First-principles data

compound; symmetry; method; shear modulus G [GPa]; Young's modulus E [GPa]; experiment
La2SnO; P4/nmm; r2SCAN; 31; 81; -
cubic LiPdAl₂; Fm3̄m; r2SCAN; 63; 160; -
trigonal MgGe₂Te₂; P3̄m1; r2SCAN+rVV10; 21; 55; -
monoclinic NaSr₅Ca₂MnMo₇O₃₂; P2; r2SCAN+rVV10; 35; 91; -
monoclinic DyRuSi₂; P2₁/m; r2SCAN; 65; 169; -
orthorhombic YNiGa₂; Cmcm; r2SCAN; 55; 140; -
hexagonal LiSr₂BiSe; P6₃/mmc; r2SCAN; 28; 66; -
BaCu2O4; Imma; r2SCAN+U; 26; 70; -
In6As2Se5S; Cm; r2SCAN+rVV10; 20; 52; -
cubic Ni₃Ga; Pm3̄m; r2SCAN; 91; 237; -
AlSb; F-43m; r2SCAN+rVV10; 32; 81; shear modulus 33 GPa (polycrystal, 298 K), Young's modulus 83 GPa (polycrystal, 298 K)
triclinic Ba₁₅Lu₁₅ScIr₄O₄₅; P1; r2SCAN; 62; 161; -
hexagonal BaZr₈Te₉; P6̄m2; r2SCAN; 44; 113; -
hexagonal Mo₂GaN; P6₃/mmc; PBEsol; 42; 118; -
Ga10Se13; R3; r2SCAN+rVV10; 16; 41; -
orthorhombic NiSi (nickel monosilicide); Cmcm; r2SCAN; 44; 122; NiSi (Pnma): Young's modulus 132 GPa (average in polycrystalline thin film)